Simulation summary

1. near-interface V_N plus O for SiO2 on Si3N4, 1.1 Å into the amorphous SiO2 from interface 1: DFT-r2SCAN (remark: one site in one model; the same calculation in HSE06 missed its lab check) (+1/0) charge transition level above the a-Si3N4 VBM 1.69 eV, (0/-1) charge transition level above the a-Si3N4 VBM 2.14 eV